Formula	Case	Method	Remark	Result
bare C54-TiSi2(001)	reaction [C6H6N]* + Hf(NMe2)4 → NMe2* + [C6H6N]Hf(NMe2)3 (Hf(NMe2)4 = tetrakis(dimethylamido)hafnium) at a full inhibitor layer of aniline (bound by aniline → C6H6N* + H*; 4.5 per nm²), 1.57 nm² cell, gas at 10 Pa	transition-state theory on rev-vdW-DF2//r2SCAN+rVV10	not checked against measurements; a surface atom is drawn up, over an unknown barrier; an inhibitor lifts off the surface, over an unknown barrier; from a constrained structure, not a true saddle; the slab has a lower form; with estimated vibrations	log10 of the rate constant from the adsorbed state in s⁻¹ at 250 °C -34.7
bare W(110)	reaction MoO2Cl2 → MoO2Cl* + Cl* at a full inhibitor layer of butylphosphonic acid (bound by BuPO3H2 → PC4H10O3* + ½ H2; 5.4 per nm²), 1.48 nm² cell, gas at 10 Pa	transition-state theory on rev-vdW-DF2//r2SCAN+rVV10	not checked against measurements; an inhibitor lifts off the surface, over an unknown barrier; from a constrained structure, not a true saddle; includes a rearrangement of the surface; the adsorbed precursor is ionized, so this holds only at about one per cell; the inhibitors move aside, over an unknown barrier; the top may be a constrained point on the way into the layer; with estimated vibrations	log10 of the rate constant from the adsorbed state in s⁻¹ at 400 °C 0.1
amorphous SiO2 surface with an OH density of 4.1 nm⁻²	reaction O-[C4H12NSi]* + Mo(NtBu)2(NMe2)2 → O-Mo(NtBu)2(NMe2)* + [C4H12NSi]NMe2 (Mo(NtBu)2(NMe2)2 = bis(tert-butylimido)bis(dimethylamido)molybdenum) at a full inhibitor layer of bis(dimethylamino)dimethylsilane (bound by SiMe2(NMe2)2 + H* → SiC4H12N* + C2H7N; 2.1 per nm²), less one molecule per cell,, surface cell area 1.45 nm², p = 10 Pa	transition-state theory on ωB97M-V//r2SCAN+rVV10	not checked against measurements; one patch of a glass that a learned potential made; the reference layer relaxed to a lower form; the slab has a lower form; with estimated vibrations	log10 of the rate constant from the adsorbed state in s⁻¹ at 250 °C -6.5
amorphous TiO2 surface with an OH density of 4.1 nm⁻²	reaction C4H12NSi* + H2O → C4H13NOSi + H* at a full inhibitor layer of bis(dimethylamino)dimethylsilane (bound by SiMe2(NMe2)2 + H* → SiC4H12N* + C2H7N; 2.0 per nm²), surface cell area 1.46 nm², p = 10 Pa	transition-state theory on HSE06-D3(BJ)//r2SCAN+rVV10	r2SCAN+rVV10 missed its lab check on layers' densities and losses; one patch of a glass that a learned potential made; with estimated vibrations	log10 of the rate constant from the adsorbed state in s⁻¹ at 250 °C 0.7
amorphous Si3N4 with F and NH surface densities of 4.3 and 4.3 nm⁻², respectively	reaction RuO4 → RuO4* (with its Ru=O added across a bond of the surface's Si, which opens), surface cell area 1.16 nm², p = 10 Pa	transition-state theory on HSE06-D3(BJ)//r2SCAN+rVV10	r2SCAN+rVV10 missed its lab check on sticking probabilities; its edge-sharing tetrahedra may be unusually reactive; one patch of a glass that a learned potential made; the slab has a lower form; with estimated vibrations	log10 of the rate constant from the adsorbed state in s⁻¹ at 250 °C -0.5
pristine Ru(0001)	reaction RuCpEt(CO)2 → Ru(C5H5)Et(CO)* + CO* (RuCpEt(CO)2 = dicarbonyl(cyclopentadienyl)(ethyl)ruthenium) at a full inhibitor layer of acetic acid (bound by AcOH → C2H3O2* + ½ H2; 7.6 per nm²), less one molecule per cell,, surface cell area 1.57 nm², p = 10 Pa	transition-state theory on optB88-vdW//r2SCAN+rVV10	not checked against measurements; a structure isn't fully relaxed; from a constrained structure, not a true saddle; with estimated vibrations	log10 of the rate constant from the adsorbed state in s⁻¹ at 250 °C -12.7
amorphous Al2O3 surface with an OH density of 7.2 nm⁻²	reaction C3H9Si* + H2 → C3H10Si + H* at a full inhibitor layer of (dimethylamino)trimethylsilane (bound by SiMe3(NMe2) + H* → SiC3H9* + C2H7N; 2.7 per nm²), surface cell area 1.11 nm², p = 10 Pa	transition-state theory on optB88-vdW//r2SCAN+rVV10	r2SCAN+rVV10 missed its lab check on layers' densities and losses; one patch of a glass that a learned potential made; the slab has a lower form; with estimated vibrations	log10 of the rate constant from the adsorbed state in s⁻¹ at 250 °C -13.9
Cu2O(100) surface bearing 5.6 bridging OH groups per nm², representing the native oxide of copper	reaction O-H* + Hf(NMe2)4 → O-Hf(NMe2)3* + HNMe2 (Hf(NMe2)4 = tetrakis(dimethylamido)hafnium) at a full inhibitor layer of aniline (bound by aniline + OH* → C6H6N* + H2O; 4.2 per nm²), surface cell area 1.43 nm², p = 10 Pa	transition-state theory on rev-vdW-DF2//r2SCAN+rVV10	not checked against measurements; from a constrained structure, not a true saddle; with estimated vibrations	log10 of the rate constant from the adsorbed state in s⁻¹ at 250 °C -35.8
pristine Mo(110)	reaction AlEt3 → AlEt2* + Et* (AlEt3 = triethylaluminium) at a full inhibitor layer of (dimethylamino)trimethylsilane (bound by SiMe3(NMe2) → SiC5H14N* + ½ H2; 2.0 per nm²), less one molecule per cell,, surface cell area 1.54 nm², p = 10 Pa	transition-state theory on optB88-vdW//r2SCAN+rVV10	not checked against measurements; with estimated vibrations	log10 of the rate constant from the adsorbed state in s⁻¹ at 250 °C 10.1
amorphous HfO2 with 6.7 OH per nm²	reaction [C2H5O]* + Ru(tmm)(CO)3 → [C2H5O]Ru(tmm)(CO)2* + CO (Ru(tmm)(CO)3 = tricarbonyl(trimethylenemethane)ruthenium) at a full inhibitor layer of ethanol (bound by EtOH + OH* → C2H5O* + H2O; 5.9 per nm²), less one molecule per cell,, 1.19 nm² cell, gas at 10 Pa	transition-state theory on optB88-vdW//r2SCAN+rVV10	not checked against measurements; a higher saddle may lie on the way; from a constrained structure, not a true saddle; one patch of a glass that a learned potential made; the constraint may raise the top; with estimated vibrations	log10 of the rate constant from the adsorbed state in s⁻¹ at 250 °C -18.4
clean TiN (100) facet	reaction Mo(cht)(CO)3 → Mo(cht)(CO)2* + CO* (Mo(cht)(CO)3 = tricarbonyl(cycloheptatriene)molybdenum) at a full inhibitor layer of butanethiol (bound by BuSH → C4H9S* + ½ H2; 5.6 per nm²), less one molecule per cell,, surface cell area 1.78 nm², p = 10 Pa	transition-state theory on optB88-vdW//r2SCAN+rVV10	not checked against measurements; from a constrained structure, not a true saddle; the reference layer relaxed to a lower form; with estimated vibrations	log10 of the rate constant from the adsorbed state in s⁻¹ at 250 °C -30.1
amorphous Ta2O5 surface with an OH density of 4.7 nm⁻²	reaction [C2H3O2]* + MoO2Cl2 → Cl* + [C2H3O2]MoO2Cl* at a full inhibitor layer of acetic acid (bound by AcOH + OH* → C2H3O2* + H2O; 3.9 per nm²), less one molecule per cell,, surface cell area 1.27 nm², p = 10 Pa	transition-state theory on rev-vdW-DF2//r2SCAN+rVV10	not checked against measurements; one patch of a glass that a learned potential made; the slab has a lower form; with estimated vibrations	log10 of the rate constant from the adsorbed state in s⁻¹ at 400 °C 7.8
amorphous MoO3 with an OH density of 4.1 nm⁻², as a model of native Mo oxide	reaction Hf(NMe2)4 → Hf(NMe2)3* + NMe2* (Hf(NMe2)4 = tetrakis(dimethylamido)hafnium) at a full inhibitor layer of (dimethylamino)trimethylsilane (bound by SiMe3(NMe2) + H* → SiC3H9* + C2H7N; 2.7 per nm²), less one molecule per cell,, surface cell area 1.46 nm², p = 10 Pa	transition-state theory on rev-vdW-DF2//r2SCAN+rVV10	not checked against measurements; from a constrained structure, not a true saddle; one patch of a glass that a learned potential made; with estimated vibrations	log10 of the rate constant from the adsorbed state in s⁻¹ at 250 °C -0.5
pristine Cu(111)	reaction Zr(NMe2)4 → Zr(NMe2)3* + NMe2* (Zr(NMe2)4 = tetrakis(dimethylamido)zirconium) at a full inhibitor layer of acetylacetone (enol) (bound by Hacac → C5H7O2* + ½ H2; 2.7 per nm²), less one molecule per cell,, surface cell area 1.48 nm², p = 10 Pa	transition-state theory on optB88-vdW//r2SCAN+rVV10	not checked against measurements; the inhibitors move aside, over an unknown barrier; with estimated vibrations	log10 of the rate constant from the adsorbed state in s⁻¹ at 250 °C 7.9
pristine Co(0001)	reaction MoOCl4 → MoCl4* + O*, surface cell area 0.84 nm², p = 10 Pa	transition-state theory on optB88-vdW//r2SCAN+rVV10	r2SCAN+rVV10 missed its lab check on sticking probabilities; other bonds change too; the adsorbed molecule has a nearly broken bond; the path was followed in a higher electronic state; with estimated vibrations	log10 of the rate constant from the adsorbed state in s⁻¹ at 250 °C 6.1
clean NiSi(010) (Pnma setting, b the shortest axis)	reaction [C5H14NSi]* + HfCl4 → Cl* + [C5H14NSi]HfCl3* at a full inhibitor layer of (dimethylamino)trimethylsilane (bound by SiMe3(NMe2) → SiC5H14N* + ½ H2; 0.9 per nm²), surface cell area 1.13 nm², p = 10 Pa	transition-state theory on optB88-vdW//r2SCAN+rVV10	not checked against measurements; the slab has a lower form; with estimated vibrations	log10 of the rate constant from the adsorbed state in s⁻¹ at 250 °C -8.6